Simulation summary

We ran LDA on MgGa5 (R32, #155) and found that its DOS within ~0.4 eV of EF is 0.377 states/eV per atom.

When a N-on-O substitution (NO) (site 1 of 3) in LaIrO5 (C2/c, #15) (5% N) is calculated with PBEsol, the DOS within ~0.4 eV of EF is 0.595 states/eV per atom, the spin polarisation near the Fermi level is 4.56 %, the net magnetic moment of the simulation cell (spin only) is 2.755 Bohr magnetons and the largest local spin magnetic moment μ_spin is 0.223 Bohr magnetons.

When a neutral Rb vacancy in Rb2TcF6 (P-3m1) (27-atom cell) is calculated with HSE12s (remark: doubtful: the average over energy may be far from the value at the Fermi level itself, and can even change the other way), the DOS within ~0.4 eV of EF is 0.331 states/eV per atom.

When an Al-on-Si substitution (AlSi) in Y5Si3 (P6_3/mcm, #193) (1 in 12) is calculated with HSE12s, the DOS within ~0.4 eV of EF is 0.480 states/eV per atom.